{"compound": "amorphous SiO₂ with 4.1 OH/nm²", "system": "reaction O-H* + Hf(NMe2)4 → O-Hf(NMe2)3* + HNMe2 (Hf(NMe2)4 = tetrakis(dimethylamido)hafnium) at a full inhibitor layer of acetic acid (bound by AcOH + OH* → C2H3O2* + H2O; 3.4 per nm²), less one molecule per cell,, cell footprint 1.45 nm², gas pressure set to 10 Pa", "method": "transition-state theory on ωB97M-V//r²SCAN+rVV10", "remark": "not checked against measurements; one patch of a glass that a learned potential made; the slab has a lower form; with estimated vibrations", "Ea,des of the gaseous product at 250 °C (Arrhenius) [eV]": 0.98, "log10(k_des/s⁻¹) of the gaseous product at 250 °C": 7.4}